First-principles data

Sc6Si10O29 [C2] by DFT (r2SCAN) -> magnetic moment per atom 0.0 μB/atom
InN [F-43m], (331) surface by r²SCAN+rVV10 -> surface energy per unit area 2.0 J/m^2
Ac2AgIn [Fm-3m] by r²SCAN+rVV10 -> magnetic moment per atom 0.0 μB/atom
GaSiSb [P4_12_12] by r²SCANh -> theoretical smallest direct gap 1.83 eV, theoretical electronic band gap Eg with SOC included 1.57 eV, crystallographic density Dx 4.66 g/cc, formation energy with respect to competing phases 153 meV atom⁻¹
KBaYMoO6 [F-43m], (210) surface by DFT (r2SCAN) -> surface energy per unit area 1.1 J/m^2
AuHg2 [I4/mcm] by DFT (r2SCAN) -> spin polarization P of the electric current (P < 0 for minority spin) 0.00 %, minimum plasma energy ħω_p over all directions 5.36 eV, plasma frequency maximized over polarization directions 6.55 eV, product of bulk resistivity and electron mean free path 15.1 10⁻¹⁶ Ω m², resistivity × electron MFP, best axis 13.9 10⁻¹⁶ Ω m², ρ0λ along the worst transport axis 18.0 10⁻¹⁶ Ω m²
Ba2AuAs [Fm-3m] by r²SCAN+rVV10 -> crystallographic density Dx 7.31 g/cc, formation energy with respect to competing phases 16 meV atom⁻¹, cohesion energy 3.97 eV/atom
ZnSc2Mo3N6 [P3m1], wavelength: 633, thickness: 10 by r²SCAN+rVV10 -> CIE 1976 colour parameter b* -5, C* value in CIELAB colour space 5, solar absorptance αs (flat surface) 57 %, light transmittance τv of a layer of thickness 10 nm under daylight illumination 41 %, width of the hyperbolic energy window 0.00 eV, polarization-dependent reflectance difference (633 nm) 3 points
GdNbO3 [Pca2_1] by hybrid DFT (HSE06) -> theoretical smallest direct gap 2.23 eV, theoretical electronic band gap Eg with SOC included 2.21 eV
LiPd2Cu2 [I4/mmm] by DFT (r2SCAN) -> ρph(300 K) along the best-conducting direction (r2SCAN) 3.15 micro-ohm cm, resistivity anisotropy ρ_max/ρ_min (r2SCAN) 1.17, electrical resistivity due to phonon scattering at 77 K, calculated with Ziman's formula and the r2SCAN functional 0.58 micro-ohm cm, temperature coefficient of the phonon-limited resistivity at 300 K in r2SCAN 0.364 % per K, Drude relaxation time at 300 K (r2SCAN) 38.0 fs, r2SCAN plasma frequency 6.24 eV
Ni2BeSi [Fm-3m], (331) surface, no spin by DFT (r2SCAN) -> WF 4.8 eV
KLiBa2Ag2Te6 [Pmmn] by r²SCAN+rVV10, for the best-conducting or the mean polarisation -> lowest plasmon excitation energy (polarization-averaged or polarized along the best-conducting direction) 2.12 eV
Ti3S4 [P63/m] by DFT (r2SCAN) -> E_f -1.7 eV/atom
SmB3O6 [Pca2_1], temperature: 300 by DFT (r2SCAN) -> phonon thermal conductivity κph in the direction where it is highest, from the Boltzmann equation with r2SCAN at 300 K 9.46 W m⁻¹ K⁻¹, isotope-pure κph at T = 300 K, averaged over directions (BTE, r2SCAN) 7.66 W m⁻¹ K⁻¹, 4-phonon to total scattering rate ratio for heat-carrying modes (phonon BTE, r2SCAN, 300 K) 3.7 %, phonon mean free path at 50% cumulative lattice thermal conductivity at 300 K (BTE, r2SCAN) 27.5 nm, phononic thermal conductivity κph parallel to the crystallographic a axis at 300 K from the BTE at the r2SCAN level 5.61 W m⁻¹ K⁻¹, κph(300 K) parallel to b from the Peierls–Boltzmann equation at the r²SCAN level 6.86 W m⁻¹ K⁻¹
NaPrS2 [P4/mmm] by r²SCAN+rVV10 with independent particles and HSE06's gap, at long wavelengths -> IPA birefringence Δn(0) in the static limit 0.220, static refractive index in the independent-particle approximation 2.36
Nb4As3Se [P-6m2], spin-orbit: if heavy by DFT (r2SCAN) -> r2SCAN electron-phonon resistivity at 300 K in the lowest-resistivity direction, including any SOC correction 18.79 micro-ohm cm, resistivity along the most resistive direction divided by that along the least resistive (r²SCAN, any spin-orbit correction included) 1.55, resistivity due to phonon scattering at 77 K, calculated with Ziman's formula 3.02 micro-ohm cm, relative increase in electron-phonon resistivity with temperature at 300 K in r²SCAN (spin-orbit correction included, if any) 0.377 % per K, r2SCAN Drude scattering time τ of electrons at 300 K, including any SOC correction 22.2 fs, unscreened free-carrier plasma energy (r2SCAN meta-GGA, any SOC correction included) 2.99 eV